{"formula": "Hg3AsSe4Br", "sg": "P63mc", "xc": "r²SCAN+rVV10", "average volume per atom [Å³ per atom]": 27.4}